According to transition-state theory on r2SCAN+rVV10, the reaction SiH2I2(g) → SiH2I* + I* (dissociative adsorption) at the two atoms of one dimer (bare Si and bare Si) on otherwise Cl-passivated Si(001)-2×1 surface (surface supercell of 2.36 nm²) (remark: this method missed its lab check on barriers) has a log10 of the rate of crossing the barrier in s⁻¹ (from the gas at 1 Torr, per free site, 800 °C) of 4.0, a log10 of the rate of crossing the barrier in s⁻¹ (from the gas at 1 Torr, per free site, 1000 °C) of 3.5, a log10 of the rate constant of crossing the barrier in s⁻¹ (from the adsorbed state, 400 °C) of 11.7, a log10 of the rate constant of crossing the barrier in s⁻¹ (from the adsorbed state, 600 °C) of 11.8, a log10 of the rate constant of crossing the barrier in s⁻¹ (from the adsorbed state, 800 °C) of 11.9 and a log10 of the rate constant of crossing the barrier in s⁻¹ (from the adsorbed state, 1000 °C) of 11.9.
At the transition-state theory on rev-vdW-DF2//r2SCAN+rVV10 level, the ligand transfer F* + Ga(CH3)3 → CH3* + GaF(CH3)2, which hands CH3 to a top Si atom (originally bonded to 3 O and 1 F) on low-cristobalite SiO2(101) with 4.9 F per nm² (cell area 1.63 nm²) (remark: r2SCAN+rVV10 missed its lab check on barriers) shows a log10 of the rate of crossing the barrier in s⁻¹ (from the gas at 1 Torr, per free site, 150 °C) of -9.4, a log10 of the rate of crossing the barrier in s⁻¹ (from the gas at 1 Torr, per free site, 250 °C) of -7.7, a log10 of the rate of crossing the barrier in s⁻¹ (from the gas at 1 Torr, per free site, 350 °C) of -6.5, a log10 of the rate constant of crossing the barrier in s⁻¹ (from the adsorbed state, 150 °C) of -0.6, a log10 of the rate constant of crossing the barrier in s⁻¹ (from the adsorbed state, 250 °C) of 1.6 and a log10 of the rate constant of crossing the barrier in s⁻¹ (from the adsorbed state, 350 °C) of 3.1.
At the transition-state theory on r2SCAN+rVV10 level, the etch step (*Ge)3GeH + HCl(g) → (*Ge)2GeHCl + *GeH (HCl breaking the Ge-Ge back bond) on Ge(111) surface with each topmost Ge atom bonded to one H atom (in-plane cell area of 1.25 nm²) (remark: this method missed its lab check on barriers) shows a log10 of the rate of crossing the barrier in s⁻¹ (from the gas at 1 Torr, per free site, 25 °C) of -23.9, a log10 of the rate of crossing the barrier in s⁻¹ (from the gas at 1 Torr, per free site, 250 °C) of -12.3, a log10 of the rate of crossing the barrier in s⁻¹ (from the gas at 1 Torr, per free site, 600 °C) of -5.9 and a log10 of the rate constant of crossing the barrier in s⁻¹ (from the adsorbed state, 25 °C) of -17.1.
According to transition-state theory on rev-vdW-DF2//r2SCAN+rVV10, the reaction GeH4(g) → GeH3* + H* (dissociative adsorption) at the two atoms of one dimer (bare Ge and bare Ge) on clean 2×1 two-atomic-layer Ge film on Si(001) (surface supercell of 2.36 nm²) (remark: r2SCAN+rVV10 missed its lab check on barriers) has a log10 of the rate of crossing the barrier in s⁻¹ (from the gas at 1 Torr, per free site, 400 °C) of -0.6, a log10 of the rate of crossing the barrier in s⁻¹ (from the gas at 1 Torr, per free site, 600 °C) of 0.4, a log10 of the rate of crossing the barrier in s⁻¹ (from the gas at 1 Torr, per free site, 800 °C) of 1.0, a log10 of the rate of crossing the barrier in s⁻¹ (from the gas at 1 Torr, per free site, 1000 °C) of 1.4, a log10 of the rate constant of crossing the barrier in s⁻¹ (from the adsorbed state, 400 °C) of 6.8 and a log10 of the rate constant of crossing the barrier in s⁻¹ (from the adsorbed state, 600 °C) of 8.0.